crystal, space group, case, method, result
Nb2Se5Zn2, P1, -, r2SCAN+rVV10, ρ_calc 6.02 g/cc; formation energy ΔE_cp relative to the most competing phases 71 meV atom⁻¹; cohesive energy 4.26 eV per atom; DOS at the Fermi level 0.16 per eV per atom
Ba2BeO5Sr2, P212121, -, r2SCAN+rVV10, ρ_calc 5.22 g/cc; formation energy ΔE_cp relative to the most competing phases 78 meV atom⁻¹; cohesive energy 5.55 eV per atom
As2GeS, P-3m1, -, rev-vdW-DF2, ρ_calc 4.69 g/cc; formation energy ΔE_cp relative to the most competing phases 35 meV atom⁻¹; DOS at the Fermi level 0.12 per eV per atom
AuGe2RhS6, R-3m, -, r2SCAN+rVV10, ρ_calc 5.16 g/cc; formation energy ΔE_cp relative to the most competing phases 206 meV atom⁻¹; cohesive energy 3.85 eV per atom; DOS at the Fermi level 0.39 per eV per atom
GeIr2O6, P-31m, -, r²SCAN, ρ_calc 8.46 g/cc; formation energy ΔE_cp relative to the most competing phases 280 meV atom⁻¹; cohesive energy 4.87 eV per atom; DOS at the Fermi level 0.44 per eV per atom
Co2HfO6Sn, P3, -, r2SCAN+U+rVV10, ρ_calc 7.50 g/cc; formation energy ΔE_cp relative to the most competing phases 30 meV atom⁻¹
N2PtS2Sr3, P21/c, -, r²SCAN, ρ_calc 4.89 g/cc; formation energy ΔE_cp relative to the most competing phases 73 meV atom⁻¹; cohesive energy 4.79 eV per atom; DOS at the Fermi level 0.15 per eV per atom
CaPd5, P6/mmm, -, r²SCAN, ρ_calc 8.85 g/cc; cohesive energy 4.14 eV per atom; DOS at the Fermi level 0.889 per eV per atom
InO5RuSr, Fmmm, -, r²SCAN, ρ_calc 4.93 g/cc; formation energy ΔE_cp relative to the most competing phases 224 meV atom⁻¹; cohesive energy 4.80 eV per atom
Ge2S6Si, R-3m, -, r2SCAN+rVV10, ρ_calc 3.48 g/cc; formation energy ΔE_cp relative to the most competing phases 119 meV atom⁻¹; cohesive energy 3.89 eV per atom
Bi2Ca5MnN2, P4/mmm, -, r2SCAN+rVV10, ρ_calc 5.35 g/cc; cohesive energy 4.05 eV per atom
GeTa2O7, Ibam, -, r2SCAN+rVV10, ρ_calc 6.81 g/cc; formation energy ΔE_cp relative to the most competing phases 94 meV atom⁻¹; cohesive energy 6.74 eV per atom
ordered GaSb0.5As1.5, P31, -, r2SCAN+rVV10, ρ_calc 5.37 g/cc; formation energy ΔE_cp relative to the most competing phases 267 meV atom⁻¹; cohesive energy 3.04 eV per atom
AlGaNi2S5, C2/m, -, r2SCAN+rVV10, ρ_calc 4.15 g/cc; formation energy ΔE_cp relative to the most competing phases 40 meV atom⁻¹; cohesive energy 4.32 eV per atom
CoSi2Y4, P-3, -, r²SCAN, ρ_calc 4.81 g/cc; formation energy ΔE_cp relative to the most competing phases 51 meV atom⁻¹; cohesive energy 4.94 eV per atom; DOS at the Fermi level 0.56 per eV per atom
C21N, P-1, treated as non-magnetic, r2SCAN+rVV10, ρ_calc 2.33 g/cc; cohesive energy 7.54 eV per atom
MgO5V4, I4/m, -, r2SCAN+U, ρ_calc 5.15 g/cc; formation energy ΔE_cp relative to the most competing phases 10 meV atom⁻¹
C2CaO6Sn, P21/c, -, r2SCAN+rVV10, ρ_calc 3.51 g/cc; formation energy ΔE_cp relative to the most competing phases 79 meV atom⁻¹; cohesive energy 5.78 eV per atom
Se4SnY2, Cmc21, -, r2SCAN+rVV10, ρ_calc 5.28 g/cc; formation energy ΔE_cp relative to the most competing phases 23 meV atom⁻¹; cohesive energy 4.96 eV per atom
Cu2GaGe, Cmcm, -, r²SCAN, ρ_calc 7.18 g/cc; formation energy ΔE_cp relative to the most competing phases 64 meV atom⁻¹; cohesive energy 3.65 eV per atom; DOS at the Fermi level 0.22 per eV per atom
Ba5C2F2, C2/m, -, r²SCAN, ρ_calc 4.89 g/cc; cohesive energy 4.03 eV per atom; DOS at the Fermi level 0.28 per eV per atom
CuPtS2, I41/amd, -, r2SCAN+rVV10, ρ_calc 8.71 g/cc; formation energy ΔE_cp relative to the most competing phases 209 meV atom⁻¹; cohesive energy 4.30 eV per atom; DOS at the Fermi level 0.34 per eV per atom
AlGeMgN3, I-42d, -, r²SCAN, ρ_calc 4.09 g/cc; cohesive energy 4.91 eV per atom
Ti2Mo3Al5, P21/m, -, r²SCAN, ρ_calc 5.61 g/cc; formation energy ΔE_cp relative to the most competing phases 31 meV atom⁻¹; cohesive energy 4.78 eV per atom; DOS at the Fermi level 0.40 per eV per atom